DFT results

We ran r2SCAN shifted to the HSE06 gap on Mg₂TiO₄ (space group Pbam, no. 55) and found that its onset of direct absorption at 10 per μm is 5.29 eV.
We ran r2SCAN+rVV10 shifted to the HSE06 gap on Pt₂VS₆ (space group P1̄, no. 2) and found that its onset of direct absorption at 10 per μm is 1.38 eV.
We ran r2SCAN shifted to the HSE06 gap on KFeNpN₃ (space group P1̄, no. 2) and found that its onset of direct absorption at 10 per μm is 1.82 eV and its direct absorption at 589 nm is 13 per μm.
When C₂₀H₂₂Br₂I₂N₈O₄S₂ (space group P1̄, no. 2) is calculated with r2SCAN+rVV10 shifted to the HSE06 gap, the onset of direct absorption at 10 per μm is 3.54 eV.
We ran r2SCAN shifted to the HSE06 gap on RbBS₃ (space group P2₁/c, no. 14) and found that its onset of direct absorption at 10 per μm is 4.69 eV and its efficiency of an ideal solar cell 0.5 μm thick by direct absorption is 0.5 %.
When Cs₂CoNbS₄ (space group P1̄, no. 2) is calculated with r2SCAN+rVV10 shifted to the HSE06 gap, the onset of direct absorption at 10 per μm is 3.93 eV.
We ran r2SCAN shifted to the HSE06 gap on K₃CmO₃ (space group Imma, no. 74) and found that its onset of direct absorption at 10 per μm is 4.38 eV.
We ran r2SCAN+rVV10 shifted to the HSE06 gap on Tl₂GeBrCl₃ (space group I4mm, no. 107) and found that its onset of direct absorption at 10 per μm is 2.57 eV.
We ran r2SCAN+rVV10 shifted to the HSE06 gap on CuGa₂Cl₈ (space group P2₁/c, no. 14) and found that its onset of direct absorption at 10 per μm is 4.83 eV.
When Fe₄TeSe₃ (space group Amm2, no. 38) is calculated with r2SCAN+rVV10 shifted to the HSE06 gap, the onset of direct absorption at 10 per μm is 2.31 eV, the direct absorption at 589 nm is 1.9 per μm and the efficiency of an ideal solar cell 0.5 μm thick by direct absorption is 23.2 %.
When Cs3PaTe8 (space group I-42m) is calculated with r2SCAN+rVV10 shifted to the HSE06 gap, the onset of direct absorption at 10 per μm is 2.15 eV.
We ran r2SCAN shifted to the HSE06 gap on Na₂LaHgF₈ (space group P1̄, no. 2) and found that its onset of direct absorption at 10 per μm is 3.18 eV.
We ran r2SCAN+rVV10 shifted to the HSE06 gap on CHAgO₂ (space group Pccn, no. 56) and found that its onset of direct absorption at 10 per μm is 5.63 eV.
When C₁₆H₁₂CoN₂O₆ (space group P2₁/c, no. 14) is calculated with r2SCAN+rVV10 shifted to the HSE06 gap, the onset of direct absorption at 10 per μm is 5.43 eV.
When RbCuPu₂Se₄ (space group Cmcm, no. 63) is calculated with r2SCAN+rVV10 shifted to the HSE06 gap, the onset of direct absorption at 10 per μm is 2.02 eV.
When NaSrCrO₄ (space group P2₁/m, no. 11) is calculated with r2SCAN+U shifted to the HSE06 gap, the onset of direct absorption at 10 per μm is 4.95 eV.